## In<sub>3</sub>AlAs<sub>2</sub>Sb<sub>2</sub> in P3m1, at a pressure of 6 GPa
GAM results
calculated E<sub>gap</sub>: 0.00 eV

## OsNO<sub>2</sub>F<sub>6</sub> in Cmmm, at a pressure of 6 GPa
HSE06+D3(BJ) results
calculated E<sub>gap</sub>: 3.39 eV